Simulation summary

Calculations on Al8P2As3Sb3 (#156) (uniaxial [0001] strain of +2.4%, laterally clamped) with r2SCAN yield a mean nearest-neighbour distance of 2.506 Å, a shortest bond length from Al to its first coordination sphere of 2.413 Å and a distance from aluminum to the furthest atom in its first coordination sphere of 2.716 Å.